Calculations on Si2H6 adsorbed on amorphous HfO2 with 6.7 OH per nm² (1.19 nm² cell, gas at 10 Pa) with transition-state theory on optB88-vdW//r2SCAN+rVV10 (remark: not checked against measurements; one patch of a glass that a learned potential made) yield a log10 of the equilibrium fractional coverage of the molecular (non-dissociated) precursor state at 250 °C, ignoring its reactions of -5.2.
With rev-vdW-DF2//r2SCAN+rVV10, we obtain for tricarbonyl(trimethylenemethane)ruthenium adsorbed on a full inhibitor layer of 3-hexyne (bound by hexyne + H* → C6H11*; 3.1 per nm²) on TiN(111) surface with a full O monolayer at bulk-continuation N sites, one in three O present as O-H (slab cell with a surface area of 1.62 nm²) (remark: not checked against measurements) an energy change on adsorption of the intact molecule (negative if bound) of -0.34 eV.
Calculations on the reaction C5H7N2* + H2 → IMe + H* at a full inhibitor layer of 1,3-dimethylimidazol-2-ylidene (bound by IMe → C5H7N2* + ½ H2; 3.8 per nm²) on clean Ru(0001) (10 Pa gas pressure, 1.57 nm² cell) with transition-state theory on r2SCAN+rVV10 (remark: this method missed its lab check on layers' densities and losses) yield an Arrhenius desorption energy E_des of the gaseous product, T = 250 °C of 1.78 eV, a log10(A_des / s⁻¹) for the gaseous product at 250 °C of 19.5 and a log10 of the desorption rate constant of the gaseous product in s⁻¹ at 250 °C of 2.4.
Calculations on the reaction O-H* + Ru(EtCp)2 → O-Ru(EtCp)* + EtCpH (Ru(EtCp)2 = bis(ethylcyclopentadienyl)ruthenium) at a full inhibitor layer of (3-aminopropyl)triethoxysilane (bound by APTES + H* → SiC7H18NO2* + C2H6O; 0.7 per nm²) on methyl-functionalized amorphous SiO2 (model of SiOCH) with 2.8 Si-CH3/nm² and 1.4 OH/nm² (slab cell with a surface area of 1.45 nm²) with r2SCAN+rVV10 (remark: one patch of a glass that a learned potential made; the slab may have a lower form) yield a Bader atomic charge of the O atom taking part in the reaction, at the transition state of -1.45 e, a Bader atomic charge of the H atom taking part in the reaction, at the transition state of 0.42 e, a Bader atomic charge of the Ru atom taking part in the reaction, at the transition state of 0.79 e and a Bader atomic charge of the C atom taking part in the reaction, at the transition state of -0.21 e.
Calculations on the reaction MoCl5 → MoCl4* + Cl* at a full inhibitor layer of phenol (bound by phenol → C6H5O* + ½ H2; 2.7 per nm²) on bare W(110) (1.48 nm² cell, gas at 10 Pa) with transition-state theory on optB88-vdW//r2SCAN+rVV10 (remark: not checked against measurements; a higher saddle may lie on the way; other bonds change too; the inhibitors move aside, over an unknown barrier; the product can fall back, so it assumes a further step that takes 1 s; with estimated vibrations) yield a log10(net TOF / s⁻¹) at 250 °C, without competing reactions of -2.7, a log10(net TOF / s⁻¹) at 400 °C, without competing reactions of -2.7 and a log10(net TOF / s⁻¹) at 550 °C, without competing reactions of -4.7.